Simulation summary

Q: What does rev-vdW-DF2 with HSE06 band edges give for a Ru-on-Al substitution (Ru_Al) in ordered In0.75Al0.25As (P-43m) (ordered compound, μ_i set to the pure elements) (remark: not checked against measurements)?
A: The formation energy with Fermi level in mid gap is 2.38 eV and the most stable charge with Fermi level in mid gap is 1 e.